Simulation summary

Calculations on electrons in BaSrPdO3 in C2/m, monoclinic with HSE06 with spin–orbit coupling yield a maximum power factor per unit relaxation time (PF/τ) at 300 K of 26 ×10¹⁰ W/(m K² s), a maximum power factor per unit relaxation time (PF/τ) at 600 K of 51 ×10¹⁰ W/(m K² s) and a maximum power factor per unit relaxation time (PF/τ) at 900 K of 74 ×10¹⁰ W/(m K² s). Calculations on electrons in BaTiOF4 in Pbcm, orthorhombic with r2SCAN with spin–orbit coupling (remark: The electrons are so heavy that they may hop rather than move in bands, which the calculation assumes) yield a maximum power factor per unit relaxation time (PF/τ) at 300 K of 12 ×10¹⁰ W/(m K² s), a maximum power factor per unit relaxation time (PF/τ) at 600 K of 12 ×10¹⁰ W/(m K² s) and a maximum power factor per unit relaxation time (PF/τ) at 900 K of 10 ×10¹⁰ W/(m K² s). With HSE06 with spin–orbit coupling, we obtain for electrons in K2ZnBr4 in P21/m a maximum power factor per unit relaxation time (PF/τ) at 300 K of 2.5 ×10¹⁰ W/(m K² s), a maximum power factor per unit relaxation time (PF/τ) at 600 K of 6.9 ×10¹⁰ W/(m K² s) and a maximum power factor per unit relaxation time (PF/τ) at 900 K of 12 ×10¹⁰ W/(m K² s). With r2SCAN with spin–orbit coupling, we obtain for holes in cadmium silicon phosphide in I-42d, tetragonal a largest ratio of power factor to scattering time at 300 K with a thermopower of at least 100 μV/K in magnitude of 29 ×10¹⁰ W/(m K² s). With r2SCAN with spin–orbit coupling, we obtain for holes in BiAsTe3 in P21/m (remark: The undoped crystal's own electrons and holes change the coefficient by 10 μV/K or more up to 10¹⁸ per cm³ at 300 K, up to 10²⁰ at 600 K and up to 10²⁰ at 900 K, and the second set's often at heavier doping and lower temperature too. Those values, of which some even have their sign reversed, hang on the gap, and on giving electrons and holes the same relaxation time. r2SCAN usually makes a gap too narrow. HSE06 gives these bands a gap of 0.40 eV) a maximum power factor per unit relaxation time (PF/τ) at 300 K of 17 ×10¹⁰ W/(m K² s), a maximum power factor per unit relaxation time (PF/τ) at 600 K of 31 ×10¹⁰ W/(m K² s) and a maximum power factor per unit relaxation time (PF/τ) at 900 K of 37 ×10¹⁰ W/(m K² s). Calculations on holes in sodium trichloromercurate in Pnma, orthorhombic with r2SCAN with spin–orbit coupling yield a maximum power factor per unit relaxation time (PF/τ) at 300 K of 6.7 ×10¹⁰ W/(m K² s), a maximum power factor per unit relaxation time (PF/τ) at 600 K of 9.9 ×10¹⁰ W/(m K² s) and a maximum power factor per unit relaxation time (PF/τ) at 900 K of 13 ×10¹⁰ W/(m K² s). With r2SCAN with spin–orbit coupling, we obtain for electrons in NbSe2Br2 in C2/m, monoclinic (remark: The undoped crystal's own electrons and holes change the coefficient by 10 μV/K or more up to 10¹⁸ per cm³ at 900 K, and the second set's often at heavier doping and lower temperature too. Those values hang on the gap, and on giving electrons and holes the same relaxation time. r2SCAN usually makes a gap too narrow. HSE06 gives these bands a gap of 1.73 eV) a maximum power factor per unit relaxation time (PF/τ) at 300 K of 37 ×10¹⁰ W/(m K² s), a maximum power factor per unit relaxation time (PF/τ) at 600 K of 57 ×10¹⁰ W/(m K² s) and a maximum power factor per unit relaxation time (PF/τ) at 900 K of 65 ×10¹⁰ W/(m K² s). With r2SCAN with spin–orbit coupling, we obtain for holes in L12 yttrium trialuminide (remark: The undoped crystal's own electrons and holes change the coefficient by 10 μV/K or more up to 10²¹ per cm³ at 300 K, up to 10²¹ at 600 K and up to 10²¹ at 900 K, and the second set's often at heavier doping and lower temperature too. Those values, of which some even have their sign reversed, hang on the overlap, and on giving electrons and holes the same relaxation time. r2SCAN can close a real gap. HSE06 gives these bands no gap) a maximum power factor per unit relaxation time (PF/τ) at 300 K of 0.0011 ×10¹⁰ W/(m K² s). Calculations on holes in tetragonal platinum(II) sulfide with HSE06 with spin–orbit coupling yield a maximum power factor per unit relaxation time (PF/τ) at 300 K of 15 ×10¹⁰ W/(m K² s), a maximum power factor per unit relaxation time (PF/τ) at 600 K of 45 ×10¹⁰ W/(m K² s) and a maximum power factor per unit relaxation time (PF/τ) at 900 K of 80 ×10¹⁰ W/(m K² s). With r2SCAN with spin–orbit coupling, we obtain for holes in chalcopyrite silver aluminum telluride a largest ratio of power factor to scattering time at 300 K with a thermopower of at least 100 μV/K in magnitude of 5.8 ×10¹⁰ W/(m K² s). With r2SCAN with spin–orbit coupling, we obtain for electrons in 15R-silicon carbide in R3m, rhombohedral a maximum power factor per unit relaxation time (PF/τ) at 300 K of 8.5 ×10¹⁰ W/(m K² s), a maximum power factor per unit relaxation time (PF/τ) at 600 K of 23 ×10¹⁰ W/(m K² s) and a maximum power factor per unit relaxation time (PF/τ) at 900 K of 40 ×10¹⁰ W/(m K² s). Calculations on electrons in Al4GeO8 in C2/m, monoclinic with HSE06 with spin–orbit coupling yield a maximum power factor per unit relaxation time (PF/τ) at 300 K of 2.7 ×10¹⁰ W/(m K² s), a maximum power factor per unit relaxation time (PF/τ) at 600 K of 7.4 ×10¹⁰ W/(m K² s) and a maximum power factor per unit relaxation time (PF/τ) at 900 K of 13 ×10¹⁰ W/(m K² s). With HSE06 with spin–orbit coupling, we obtain for holes in Ga2Te2S in Imm2 a largest ratio of power factor to scattering time at 300 K with a thermopower of at least 100 μV/K in magnitude of 7.5 ×10¹⁰ W/(m K² s). Calculations on electrons in Ba2MgO3 in C2/c, monoclinic with r2SCAN with spin–orbit coupling yield a maximum power factor per unit relaxation time (PF/τ) at 300 K of 11 ×10¹⁰ W/(m K² s), a maximum power factor per unit relaxation time (PF/τ) at 600 K of 26 ×10¹⁰ W/(m K² s) and a maximum power factor per unit relaxation time (PF/τ) at 900 K of 40 ×10¹⁰ W/(m K² s). With r2SCAN with spin–orbit coupling, we obtain for electrons in triclinic RhBi2 (remark: The undoped crystal's own electrons and holes change the coefficient by 10 μV/K or more up to 10²⁰ per cm³ at 300 K, up to 10²¹ at 600 K and up to 10²¹ at 900 K, and the second set's often at heavier doping and lower temperature too. Those values, of which some even have their sign reversed, hang on the overlap, and on giving electrons and holes the same relaxation time. HSE06 gives these bands no gap) a maximum power factor per unit relaxation time (PF/τ) at 300 K of 2.5 ×10¹⁰ W/(m K² s), a maximum power factor per unit relaxation time (PF/τ) at 600 K of 4.6 ×10¹⁰ W/(m K² s) and a maximum power factor per unit relaxation time (PF/τ) at 900 K of 3.5 ×10¹⁰ W/(m K² s). Calculations on electrons in RbCuO in I4/mmm with r2SCAN with spin–orbit coupling yield a largest ratio of power factor to scattering time at 300 K with a thermopower of at least 100 μV/K in magnitude of 5.4 ×10¹⁰ W/(m K² s). With r2SCAN with spin–orbit coupling, we obtain for electrons in double perovskite calcium magnesium tungstate a maximum power factor per unit relaxation time (PF/τ) at 300 K of 12 ×10¹⁰ W/(m K² s), a maximum power factor per unit relaxation time (PF/τ) at 600 K of 21 ×10¹⁰ W/(m K² s) and a maximum power factor per unit relaxation time (PF/τ) at 900 K of 22 ×10¹⁰ W/(m K² s). Calculations on holes in erbium niobate in C2/c, monoclinic with r2SCAN with spin–orbit coupling yield a maximum power factor per unit relaxation time (PF/τ) at 300 K of 10 ×10¹⁰ W/(m K² s), a maximum power factor per unit relaxation time (PF/τ) at 600 K of 25 ×10¹⁰ W/(m K² s) and a maximum power factor per unit relaxation time (PF/τ) at 900 K of 33 ×10¹⁰ W/(m K² s). Calculations on electrons in Ba4Nb2O9 in P63/m, hexagonal with HSE06 with spin–orbit coupling yield a maximum power factor per unit relaxation time (PF/τ) at 300 K of 13 ×10¹⁰ W/(m K² s), a maximum power factor per unit relaxation time (PF/τ) at 600 K of 22 ×10¹⁰ W/(m K² s) and a maximum power factor per unit relaxation time (PF/τ) at 900 K of 25 ×10¹⁰ W/(m K² s). With HSE06 with spin–orbit coupling, we obtain for electrons in monoclinic arsenic telluride a largest ratio of power factor to scattering time at 300 K with a thermopower of at least 100 μV/K in magnitude of 9.0 ×10¹⁰ W/(m K² s). With r2SCAN with spin–orbit coupling, we obtain for electrons in β-lanthanum scandium borate in R32, rhombohedral (remark: The electrons are so heavy that they may hop rather than move in bands, which the calculation assumes) a maximum power factor per unit relaxation time (PF/τ) at 300 K of 1.7 ×10¹⁰ W/(m K² s), a maximum power factor per unit relaxation time (PF/τ) at 600 K of 2.0 ×10¹⁰ W/(m K² s) and a maximum power factor per unit relaxation time (PF/τ) at 900 K of 2.3 ×10¹⁰ W/(m K² s). With r2SCAN with spin–orbit coupling, we obtain for electrons in alpha-TiNBr in Pmmn (remark: The undoped crystal's own electrons and holes change the coefficient by 10 μV/K or more up to 10¹⁸ per cm³ at 900 K, and the second set's often at heavier doping and lower temperature too. Those values hang on the gap, and on giving electrons and holes the same relaxation time. r2SCAN usually makes a gap too narrow. HSE06 gives these bands a gap of 1.61 eV) a maximum power factor per unit relaxation time (PF/τ) at 300 K of 6.7 ×10¹⁰ W/(m K² s), a maximum power factor per unit relaxation time (PF/τ) at 600 K of 12 ×10¹⁰ W/(m K² s) and a maximum power factor per unit relaxation time (PF/τ) at 900 K of 17 ×10¹⁰ W/(m K² s). Calculations on electrons in MoSb2O6 in P-1 with HSE06 with spin–orbit coupling yield a maximum power factor per unit relaxation time (PF/τ) at 300 K of 6.4 ×10¹⁰ W/(m K² s), a maximum power factor per unit relaxation time (PF/τ) at 600 K of 11 ×10¹⁰ W/(m K² s) and a maximum power factor per unit relaxation time (PF/τ) at 900 K of 14 ×10¹⁰ W/(m K² s). Calculations on holes in YTiO3F in C2/m with HSE06 with spin–orbit coupling yield a maximum power factor per unit relaxation time (PF/τ) at 300 K of 22 ×10¹⁰ W/(m K² s), a maximum power factor per unit relaxation time (PF/τ) at 600 K of 26 ×10¹⁰ W/(m K² s) and a maximum power factor per unit relaxation time (PF/τ) at 900 K of 25 ×10¹⁰ W/(m K² s). Calculations on holes in orthorhombic bismuth selenide with HSE06 with spin–orbit coupling yield a maximum power factor per unit relaxation time (PF/τ) at 300 K of 9.8 ×10¹⁰ W/(m K² s), a maximum power factor per unit relaxation time (PF/τ) at 600 K of 21 ×10¹⁰ W/(m K² s) and a maximum power factor per unit relaxation time (PF/τ) at 900 K of 29 ×10¹⁰ W/(m K² s). With HSE06 with spin–orbit coupling, we obtain for electrons in Cd(CH4N2S)2(SCN)2·2H2O in P-1 a maximum power factor per unit relaxation time (PF/τ) at 300 K of 14 ×10¹⁰ W/(m K² s), a maximum power factor per unit relaxation time (PF/τ) at 600 K of 19 ×10¹⁰ W/(m K² s) and a maximum power factor per unit relaxation time (PF/τ) at 900 K of 18 ×10¹⁰ W/(m K² s). Calculations on holes in SrGa2Te4 in I422 with r2SCAN with spin–orbit coupling (remark: The undoped crystal's own electrons and holes change the coefficient by 10 μV/K or more up to 10¹⁸ per cm³ at 600 K and up to 10¹⁹ at 900 K, and the second set's often at heavier doping and lower temperature too. Those values, of which some even have their sign reversed, hang on the gap, and on giving electrons and holes the same relaxation time. r2SCAN usually makes a gap too narrow. HSE06 gives these bands a gap of 0.71 eV) yield a largest ratio of power factor to scattering time at 300 K with a thermopower of at least 100 μV/K in magnitude of 4.9 ×10¹⁰ W/(m K² s) and a largest ratio of power factor to scattering time at 600 K with a thermopower of at least 100 μV/K in magnitude of 19 ×10¹⁰ W/(m K² s). With r2SCAN with spin–orbit coupling, we obtain for holes in osmium ditelluride in Pnnm, orthorhombic (remark: The undoped crystal's own electrons and holes change the coefficient by 10 μV/K or more up to 10¹⁹ per cm³ at 900 K, and the second set's often at heavier doping and lower temperature too. Those values hang on the gap, and on giving electrons and holes the same relaxation time. r2SCAN usually makes a gap too narrow. HSE06 gives these bands a gap of 1.07 eV) a largest ratio of power factor to scattering time at 300 K with a thermopower of at least 100 μV/K in magnitude of 6.0 ×10¹⁰ W/(m K² s). With r2SCAN with spin–orbit coupling, we obtain for holes in BaCaGeO4 in P21/m, monoclinic a maximum power factor per unit relaxation time (PF/τ) at 300 K of 14 ×10¹⁰ W/(m K² s), a maximum power factor per unit relaxation time (PF/τ) at 600 K of 17 ×10¹⁰ W/(m K² s) and a maximum power factor per unit relaxation time (PF/τ) at 900 K of 18 ×10¹⁰ W/(m K² s). Calculations on electrons in As2Se3 in P-1 with HSE06 with spin–orbit coupling yield a maximum power factor per unit relaxation time (PF/τ) at 300 K of 7.6 ×10¹⁰ W/(m K² s), a maximum power factor per unit relaxation time (PF/τ) at 600 K of 17 ×10¹⁰ W/(m K² s) and a maximum power factor per unit relaxation time (PF/τ) at 900 K of 22 ×10¹⁰ W/(m K² s). Calculations on holes in K2ZrGe2O7 in C2/c, monoclinic with HSE06 with spin–orbit coupling yield a maximum power factor per unit relaxation time (PF/τ) at 300 K of 10 ×10¹⁰ W/(m K² s), a maximum power factor per unit relaxation time (PF/τ) at 600 K of 15 ×10¹⁰ W/(m K² s) and a maximum power factor per unit relaxation time (PF/τ) at 900 K of 17 ×10¹⁰ W/(m K² s). Calculations on electrons in cinnabar-type mercury telluride with HSE06 with spin–orbit coupling yield a largest ratio of power factor to scattering time at 300 K with a thermopower of at least 100 μV/K in magnitude of 11 ×10¹⁰ W/(m K² s).